Formula & Symmetry & Case & Functional & Result & lab value \\
\hline
Y₂ErAuZn₂ & P3̄m1, trigonal & - & PBEsol & density 8.500 g/cm³; mean distance to the nearest neighbour 2.992 Å; lattice constant a 4.981 Å; lattice constant c 6.117 Å; mean distance from the Er site to its 8 nearest neighbours 3.034 Å & - \\
TaTi3C2N2 & P4/mmm & - & r²SCAN & density 7.744 g/cm³; mean distance to the nearest neighbour 2.155 Å; lattice constant a 4.329 Å; lattice constant c 4.310 Å; mean distance from the Ta site to its 6 nearest neighbours 2.161 Å & - \\
RbKAg₂Se₂ & P4mm, tetragonal & - & r²SCAN & density 5.050 g/cm³; mean distance to the nearest neighbour 2.997 Å; lattice constant a 4.570 Å; lattice constant c 7.845 Å; mean distance from the Ag site to its 4 nearest neighbours 2.807 Å & - \\
Rb₄Pd₂Se₃S & Cm, monoclinic & - & r²SCAN & density 4.745 g/cm³; mean distance to the nearest neighbour 2.851 Å; lattice constant a 8.480 Å; lattice constant b 10.08 Å; lattice constant c 7.535 Å; β of the conventional cell 116.4 ° & - \\
ZnIn₂GeN₄ & I4̄2m, tetragonal & - & r²SCAN & density 6.570 g/cm³; mean distance to the nearest neighbour 1.970 Å; lattice constant a 4.774 Å; lattice constant c 9.396 Å; mean distance from the Zn site to its 4 nearest neighbours 2.087 Å & - \\
K₂SrCdCl₆ & Fm3̄m, cubic & - & r²SCAN & density 2.580 g/cm³; mean distance to the nearest neighbour 2.865 Å; lattice constant a 10.81 Å; mean distance from the K site to its 12 nearest neighbours 3.824 Å & - \\
V₄AlSnC₂ & P6̄m2, hexagonal & - & r²SCAN & density 6.164 g/cm³; mean distance to the nearest neighbour 2.218 Å; lattice constant a 2.987 Å; lattice constant c 13.02 Å; mean distance from the Al site to its 12 nearest neighbours 2.861 Å & - \\
Sn3C & R-3m & - & PBEsol & density 7.420 g/cm³; mean distance to the nearest neighbour 2.632 Å; lattice constant a 3.384 Å; lattice constant c 24.93 Å; mean distance from the Sn site to its first shell of neighbours 3.058 Å & - \\
Y3NbO7 & Cmcm & - & r²SCAN & density 5.457 g/cm³; mean distance to the nearest neighbour 2.086 Å; lattice constant a 10.54 Å; lattice constant b 7.296 Å; lattice constant c 7.463 Å; mean distance from the Y site to its first shell of neighbours 2.341 Å & - \\
In2Ga2Te5S & Cm & - & r2SCAN+D3(BJ) & density 5.629 g/cm³; mean distance to the nearest neighbour 2.605 Å; lattice constant a 21.70 Å; lattice constant b 4.122 Å; lattice constant c 6.882 Å; β of the conventional cell 95.26 ° & - \\
MoAlC & P4/nmm, tetragonal & - & r²SCAN & density 5.944 g/cm³; mean distance to the nearest neighbour 2.082 Å; lattice constant a 3.026 Å; lattice constant c 8.231 Å; mean distance from the Mo site to its 5 nearest neighbours 2.166 Å & - \\
Ga7P2N3Sb2 & R3m & - & r²SCAN & density 5.396 g/cm³; mean distance to the nearest neighbour 2.153 Å; lattice constant a 3.689 Å; lattice constant c 65.44 Å; mean distance from the N site to its 4 nearest neighbours 2.121 Å & - \\
FeNbVO₆ & P1, triclinic & - & PBEsol & density 4.714 g/cm³; mean distance to the nearest neighbour 1.819 Å; lattice constant a 3.732 Å; lattice constant b 5.113 Å; lattice constant c 6.258 Å; mean distance from the Fe site to its 4 nearest neighbours 1.903 Å & - \\
NbWO₄ & P2/m, monoclinic & - & rVV10 & density 7.628 g/cm³; mean distance to the nearest neighbour 2.070 Å; lattice constant a 5.029 Å; lattice constant b 3.083 Å; lattice constant c 5.119 Å; β of the conventional cell 110.9 ° & - \\
Pd₃O₄ & Cmmm, orthorhombic & - & r²SCAN & density 7.317 g/cm³; mean distance to the nearest neighbour 2.068 Å; lattice constant a 6.447 Å; lattice constant b 8.731 Å; lattice constant c 3.090 Å; mean distance from Pd to its 6 nearest neighbours 2.158 Å & - \\
HfTi2Cu3 & P-3m1 & - & r²SCAN & density 8.447 g/cm³; mean distance to the nearest neighbour 2.667 Å; lattice constant a 4.421 Å; lattice constant c 5.400 Å; mean distance from the Cu site to its first shell of neighbours 2.841 Å & - \\
HfSn₂C₃ & P3m1, trigonal & - & HSE06 & density 7.847 g/cm³; mean distance to the nearest neighbour 2.177 Å; lattice constant a 3.565 Å; lattice constant c 8.690 Å; mean distance from the Sn site to its 4 nearest neighbours 2.184 Å & - \\
Ba₂AuP & Fm3̄m, cubic & - & r²SCAN & density 6.832 g/cm³; mean distance to the nearest neighbour 3.411 Å; lattice constant a 7.877 Å; mean distance from the P site to its 8 nearest neighbours 3.411 Å & - \\
sodium metatantalate & Cmmm, orthorhombic & - & HSE06 & density 6.521 g/cm³; mean distance to the nearest neighbour 2.075 Å; lattice constant a 5.682 Å; lattice constant b 11.54 Å; lattice constant c 3.912 Å; mean distance from the Na site to its 12 nearest neighbours 2.856 Å & NaTaO3 (perovskite type, Pnma): density 7.119 g/cm³ (X-ray cell volume) \\
MoAl2 & Cmmm & - & r²SCAN & density 5.524 g/cm³; mean distance to the nearest neighbour 2.612 Å; lattice constant a 4.099 Å; lattice constant b 12.04 Å; lattice constant c 3.651 Å; mean distance from the Mo site to its 12 nearest neighbours 2.799 Å & - \\
TaNb₂S₆ & Cm, monoclinic & - & r2SCAN+D3(BJ) & density 5.305 g/cm³; mean distance to the nearest neighbour 2.464 Å; lattice constant a 5.764 Å; lattice constant b 9.984 Å; lattice constant c 6.380 Å; β of the conventional cell 107.6 ° & - \\
In₃NAs₂ & I4̄m2, tetragonal & - & r²SCAN & density 5.994 g/cm³; mean distance to the nearest neighbour 2.437 Å; lattice constant a 4.073 Å; lattice constant c 16.98 Å; mean distance from the N site to its 4 nearest neighbours 2.281 Å & - \\
Y4Te3SeF4 & Cm & - & r²SCAN & density 5.227 g/cm³; mean distance to the nearest neighbour 2.654 Å; lattice constant a 19.36 Å; lattice constant b 4.131 Å; lattice constant c 7.154 Å; β of the conventional cell 97.22 ° & - \\
GeSi₆C₇ & R3m, rhombohedral & - & r²SCAN & density 3.655 g/cm³; mean distance to the nearest neighbour 1.891 Å; lattice constant a 3.100 Å; lattice constant c 53.25 Å; mean distance from the Ge site to its 4 nearest neighbours 1.939 Å & - \\
Mo2Ge & P-31m & - & PBEsol & density 8.094 g/cm³; mean distance to the nearest neighbour 2.417 Å; lattice constant a 5.587 Å; lattice constant c 6.024 Å; mean distance from the Ge site to its 6 nearest neighbours 2.564 Å & - \\
KNaYScSe₄ & P2/m, monoclinic & - & r²SCAN & density 4.030 g/cm³; mean distance to the nearest neighbour 2.881 Å; lattice constant a 7.059 Å; lattice constant b 4.079 Å; lattice constant c 7.699 Å; β of the conventional cell 107.9 ° & - \\
Ca₂PtN₂ & I4/mmm, tetragonal & - & r²SCAN & density 6.310 g/cm³; mean distance to the nearest neighbour 2.105 Å; lattice constant a 3.584 Å; lattice constant c 12.43 Å; mean distance from the Pt site to its 2 nearest neighbours 1.908 Å & - \\
Mg₂TaO₃ & P3̄m1, trigonal & - & PBEsol & density 7.941 g/cm³; mean distance to the nearest neighbour 2.096 Å; lattice constant a 2.897 Å; lattice constant c 7.985 Å; mean distance from the Ta site to its 6 nearest neighbours 2.297 Å & - \\
AgP₃O₆ & P2/m, monoclinic & - & HSE06 & density 3.373 g/cm³; mean distance to the nearest neighbour 1.726 Å; lattice constant a 4.709 Å; lattice constant b 4.804 Å; lattice constant c 6.528 Å; mean distance from P to its 6 nearest neighbours 2.085 Å & - \\
antiperovskite Gd₃AlC & - & biaxially strained by -3.6% in the (001) plane & PBEsol & density 7.755 g/cm³; mean distance to the nearest neighbour 2.569 Å; shortest distance from Gd to its first shell of neighbours 2.349 Å; longest distance from Gd to its first shell of neighbours 2.478 Å; strain normal to the (001) plane 1.722 % & - \\
TaNbAs₂O₁₀ & Amm2, orthorhombic & - & r²SCAN & density 4.700 g/cm³; mean distance to the nearest neighbour 1.765 Å; lattice constant a 6.782 Å; lattice constant b 6.750 Å; lattice constant c 9.010 Å; mean distance from the As site to its 5 nearest neighbours 1.762 Å & - \\
NaRhTe₂ & R3m, rhombohedral & - & r²SCAN & density 6.167 g/cm³; mean distance to the nearest neighbour 2.824 Å; lattice constant a 4.040 Å; lattice constant c 21.78 Å; mean distance from the Te site to its 3 nearest neighbours 2.688 Å & - \\